Calculated properties

PBEsol predicts that ReWMo2P4As4 [P1] has a mean separation ⟨d⟩ between rhenium and its 7 closest neighbors of 2.518 Å.